Computed values

HISS run on Ge dangling bond with three Ge back-bonds in the near-interface region of Ge(001) covered by GeO2, 1.5 Å into the Ge from interface 2, total charge 0, reaction: Ge• + NH3 → Ge-NH2 + H (remark: one path at one site in one model; the bonds that change differ from those named; the released atom ends up bonded, not free; an end point may not be fully relaxed; may include a change elsewhere in the stack; not checked against measurements) finished: forward barrier = 1.36 eV, reverse barrier = 1.33 eV, reaction energy (final less initial state) = 0.03 eV
DFT-HSE06 run on O vacancy near the SiO2/polar-Al0.25Ga0.75N interfaces, 1.4 Å into the amorphous SiO2 from interface 1, the metal face, (0001), of Al0.25Ga0.75N against SiO2, total charge +1, reaction: H in the O vacancy → the vacancy + H on a nearby anion (remark: one path at one site in one model; not checked against measurements) finished: forward barrier = 3.00 eV
DFT-HSE06 run on SiO2 on pseudomorphic Si0.75Ge0.25(110) with the in-plane lattice constant of Si, Si dangling bond (backed by three Si, a centre of the Pb family) near the interface, 0.9 Å into the Si0.75Ge0.25 from interface 1, total charge 0, reaction: Si-H + HF → Si-F + H2 (remark: one path at one site in one model; not checked against measurements) finished: forward barrier = 1.70 eV, reverse barrier = 2.26 eV, reaction energy (final less initial state) = -0.56 eV
HISS run on regular Zn–O bond near the interface between amorphous InGaZn4O7 and amorphous HfO2 on top of it, 1.9 Å into the amorphous InGaZn4O7 from interface 2, total charge 0, reaction: Zn-O + H2O → Zn-OH + H-O (remark: one path at one site in one model; the top is that of the reactants' approach, before the bond breaks; not checked against measurements) finished: forward barrier = 0.83 eV, reverse barrier = 0.37 eV
RPBE run on a regular Al-O bond near the interface of amorphous Al2O3 on monolayer MoS2, 2.1 Å into the amorphous Al2O3 from interface 1, total charge 0, reaction: among the atoms of Al-O + HF, a step that breaks Al-O, Al-O, Al-O and O-H and forms Al-O, Al-O and O-H (remark: one path at one site in one model; a more direct path may be much lower; may include a change elsewhere in the stack; not checked against measurements) finished: forward barrier = 0.44 eV, reverse barrier = 0.75 eV
DFT-r2SCAN run on a regular Al-O bond near the interface of Al2O3 on GaN(0001), 1.1 Å into the amorphous Al2O3 from interface 2, the N face, (000-1), of GaN against Al2O3, total charge 0, reaction: among the atoms of Al-O + HF, a step that breaks Al-O and O-H and forms Al-O and O-H (remark: one path at one site in one model; a more direct path may be much lower; more than one step, with one saddle converged; not checked against measurements) finished: forward barrier = 2.38 eV, reverse barrier = 1.99 eV
HISS run on vacant oxygen site near the boundary between amorphous SiO2 and the (-201) face of β-phase Ga2O3, 5.1 Å into the amorphous SiO2 from interface 1, total charge +1, reaction: Si-H-Si → Si-Si + H on a nearby anion (remark: one path at one site in one model; not checked against measurements) finished: forward barrier = 2.67 eV
DFT-r2SCAN run on normal Hf-O bond in the near-interface region of HfO2 on Si(001), 1.7 Å into the amorphous HfO2 from interface 1, the upper (001) face of Si against HfO2, total charge 0, reaction: among the atoms of Hf-O + H2O, a step that breaks Si-O, Hf-O and O-H and forms Si-O, Si-O and O-H (remark: one path at one site in one model; a more direct path may be much lower; more than one step, with one saddle converged; not checked against measurements) finished: forward barrier = 1.52 eV, reverse barrier = 0.09 eV
DFT-r2SCAN run on silicon dangling bond with two O back-bonds and one Si back-bond near the SiO2/Si(110) interface, 1.4 Å into the amorphous SiO2 from interface 1, total charge 0, reaction: Si-Cl + H2O → Si-OH + HCl (remark: one path at one site in one model; a higher saddle may be missing; not checked against measurements) finished: forward barrier = 1.09 eV, reverse barrier = 1.13 eV
LC-ωPBE run on an In dangling bond (backed by two As and one O) near the interface of HfO2 on In-terminated InAs(001), 0.3 Å into the InAs from interface 1, the upper cation-terminated (001) face of InAs against HfO2, total charge 0, reaction: In• + HCl → In-Cl + H (remark: one path at one site in one model; the released atom ends up bonded, not free; an end point may not be fully relaxed; not checked against measurements) finished: forward barrier = 0.14 eV
RPBE run on a Ge dangling bond (backed by two Si and one Ge) near the interface of SiO2 on relaxed Si0.5Ge0.5(001), 0.5 Å into the Si0.5Ge0.5 from interface 2, total charge 0, reaction: Ge• + HF → Ge-F + H (remark: one path at one site in one model; the released atom ends up bonded, not free; not checked against measurements) finished: forward barrier = 0.94 eV, reverse barrier = 1.06 eV, reaction energy (final less initial state) = -0.13 eV
DFT-r2SCAN run on a Si dangling bond (backed by three Si) near the interface of HfSiO4 on Si(001), 0.6 Å into the Si from interface 1, the upper (001) face of Si against HfSiO4, total charge 0, reaction: Si-H + H2O → Si-OH + H2 (remark: one path at one site in one model; not checked against measurements) finished: forward barrier = 2.05 eV, reverse barrier = 1.43 eV, reaction energy (final less initial state) = 0.63 eV
DFT-HSE06 run on an As dangling bond (backed by two Ga and one As) near the interface of Al2O3 on As-terminated GaAs(001), 1.2 Å into the GaAs from interface 1, the upper As-terminated (001) face of GaAs against Al2O3, total charge 0, reaction: As-H → bare As + H on a nearby anion (remark: one path at one site in one model; not checked against measurements) finished: forward barrier = 1.59 eV, reverse barrier = 1.14 eV, reaction energy (final less initial state) = 0.45 eV
RPBE run on V_O near the a-Al2O3/a-SiO2 interface, 6.1 Å into the amorphous SiO2 from interface 1, total charge 0, reaction: among the atoms of Si-Si + H2O, a step that breaks O-H and forms Si-H (remark: one path at one site in one model; a more direct path may be much lower; may include a change elsewhere in the stack; the start is hardly a minimum; the top is that of the reactants' approach, before the bond breaks; the bond breaks after this top; not checked against measurements) finished: forward barrier = 0.02 eV
DFT-HSE06 run on V_O defect in the interface region of a-HfO2 on a-SiO2, interface model 2, 5.3 Å into the amorphous SiO2 from interface 1, total charge 0, reaction: Si-Si + H2 → Si-H + H-Si (remark: one path at one site in one model; not checked against measurements) finished: forward barrier = 1.84 eV, reverse barrier = 2.97 eV, reaction energy (final less initial state) = -1.13 eV
RPBE run on Ga dangling bond back-bonded to three N atoms near the interface of SiO2 on the polar faces of GaN, 0.7 Å into the GaN from interface 1, the Ga face, (0001), of GaN against SiO2, total charge 0, reaction: among the atoms of Ga-H + HF, a step that breaks Ga-H and F-H and forms Ga-F, Ga-H and H-H (remark: one path at one site in one model; a more direct path may be much lower; an end point may not be fully relaxed; the path dips below its start; not checked against measurements) finished: forward barrier = 0.25 eV